formula & symmetry & case & functional & remark & electron affinity [eV] & experiment \\
\hline
AgCuIn2S4 & I-42m & (102) surface, ending in S over AgCuIn2S2, from the bulk band edges & r²SCAN & - & 5.08 & - \\
S$_3$Sb$_8$Se$_9$ & P-1, no. 2 & (001) slab, top layer 2 Se, then 2 Sb and Se, from the bulk band edges & HSE & - & 4.06 & - \\
CaF$_8$SrZn$_2$ & I-4, no. 82 & (101) slab, top layer F, then Zn, F, F and SrF, from the bulk band edges & r²SCAN & - & 2.76 & - \\
CuMoO4-III & P-1 & (001) surface, ending in O over O and Mo, from the bulk band edges & HSE & - & 6.31 & - \\
AgCuHgS$_4$Si & I-4, no. 82 & (101) slab, top layer a half-occupied layer of Hg, then S, from the bulk band edges & HSE & - & 4.46 & - \\
BaF$_4$Pd & I4/mcm, no. 140 & (112) slab, top layer F, then 2 F, from the bulk band edges & HSE & - & 3.29 & - \\
BaMn$_2$O$_3$ & Immm, no. 71 & (010) slab, top layer BaMn$_2$O$_3$, then BaMn$_2$O$_3$, from the bulk band edges & HSE & - & 1.40 & - \\
CuC$_5$N$_2$H$_5$I & P-1, no. 2 & (121) slab, top layer H, then I, from the bulk band edges & HSE & - & 4.13 & - \\
In$_4$O$_{12}$Sn$_3$ & P1, no. 1 & (10-4) slab, top layer O, then 4 O, from the bulk band edges & r²SCAN & - & 5.40 & - \\
AlCu$_2$InTe$_4$ & I-4, no. 82 & (101) slab, top layer Te, then Al, from the bulk band edges & HSE & - & 3.79 & - \\
tetragonal dimagnesium titanate & - & (110) slab, top layer a half-occupied layer of Mg, then MgTiO$_3$, from the bulk band edges & r²SCAN & - & 2.60 & - \\
AuK$_5$P$_2$ & P6$_3$/mmc, no. 194 & (10-11) slab, top layer K, then K, K and KP, from the bulk band edges & HSE & - & 0.74 & - \\
AgBiFe$_2$O$_8$ & P1, no. 1 & (111) slab, top layer O, then FeO, from the bulk band edges & r²SCAN & - & 5.74 & - \\
14H-carborundum & - & (10-11) slab, top layer Si (out of Si$_2$C$_2$), then SiC (out of Si$_3$C$_3$), C (out of SiC), Si (out of SiC), Si$_2$C$_2$ (out of Si$_3$C$_3$) and Si$_2$C$_2$, from the bulk band edges & r²SCAN & - & 3.66 & SiC (4H, P63mc): electron affinity 3.6 eV \\
BaCa6O(PO4)4 & R-3m & (01-12) surface, ending in BaO over 2 O, from the bulk band edges & HSE & - & -0.60 & - \\
CuInMg$_2$S$_4$ & I-42m, no. 121 & (110) slab, top layer S, then 2 Mg, from the bulk band edges & HSE & - & 3.73 & - \\
Cu2ZnSiS4 & Pmn21 & (110) surface, ending in ZnS over CuS, from the bulk band edges & HSE & - & 2.96 & - \\
H$_3$KO$_8$S$_2$ & P2$_1$/c, no. 14 & (011) slab, top layer 2 O, then H, from the bulk band edges & r²SCAN & - & 1.40 & - \\
α-iron tetraphosphide & - & (131) slab, top layer 7 P, then 5 P, from the bulk band edges & HSE & - & 3.77 & - \\
TlTmS2 & R-3m & (10-14) surface, ending in S over TlTm, from the bulk band edges & HSE & 4f levels left out & 2.62 & - \\
C6H8MnO4 & C2/c & (31-1) surface, ending in H (out of HCO) over O (out of H2O), H, H (out of HC), C (out of HC), 2 H (out of H2O), C, H, CO (out of HCO) and MnHC2, from the bulk band edges & r2SCAN+rVV10 & - & 2.30 & - \\
InAl4Sb5 & Imm2 & (010) surface, ending in AlSb over AlSb, AlSb and AlSb, from the bulk band edges & HSE & - & 3.46 & - \\
F$_8$MgZn$_3$ & Cm, no. 8 & (110) slab, top layer F, then F and Mg, from the bulk band edges & HSE & - & 2.95 & - \\
Sr4CaO5 & I4/m & (110) surface, ending in SrO over SrO, from the bulk band edges & HSE & - & -0.31 & - \\